Simulation summary

SnCa2SiO6 [C2/m]; mBEEF (remark: doubtful: it includes the strain energy of another functional's geometry); energy of mixing from CaSnO3 and CaSiO3 in the Cmcm structure: 46.91 meV/atom